DFT results

Calculations on a Ga atom (bonded to 4 O; 3.26 Å from the defect) at interstitial H (charge -1; as a hydroxyl; nearest metals Ga at 2.4 Å, In at 2.5 Å, In at 2.6 Å, Ga at 3.1 Å and In at 3.2 Å) in a-In-Ga-O (cation ratio In:Ga = 1:1) with LAK on r²SCAN geometries (remark: such values missed their lab check; a learned potential made the glass; metals trap two of the electrons, and in HSE06 such forms are almost never as stable as charge +1; includes a lasting rearrangement of the glass) yield a quadrupole coupling C_Q of ⁷¹Ga of -18.3 MHz.

With HSE06 on r²SCAN geometries, we obtain for a Ga atom (bonded to 4 O; 3.68 Å from the defect) at an O vacancy with one H 4.2 Å away (charge -1; as H on metal; the missing O was bonded to 2 In and 1 Zn; the metals nearest to the vacant site are In at 1.6 Å, In at 1.8 Å, Zn at 2.2 Å, Zn at 2.6 Å and In at 3.4 Å) in InGaZnO4 in a low-density amorphous state at 5.24 g/cm³ (remark: such values missed their lab check; a learned potential made the glass; metals trap two of the electrons, and in HSE06 such forms are almost never as stable as charge +1; the sign means little, as η is near 1) a quadrupole coupling C_Q of ⁷¹Ga of -7.8 MHz.